Simulation summary

Within r2SCAN meta-GGA, an O atom (bonded to 3 Ga; 2.94 Å from the defect) at an O vacancy (charge 0; the missing O was bonded to 3 In and 1 Ga; nearest metals In at 1.5 Å, Ga at 1.8 Å, In at 2.6 Å, In at 2.7 Å and Ga at 3.2 Å) in InGaZnO$_{4}$ in a low-density amorphous state at 5.53 g/cm³ (remark: not checked against measurements; a learned potential made the glass; includes a lasting rearrangement of the glass; with the core hole its sign may differ) is found to have an initial-state contribution to the O 1s binding energy shift from the average over O atoms in the defect-free film of 0.09 eV and an initial-state ΔBE(O 1s) vs. the same atom without the defect of -0.06 eV.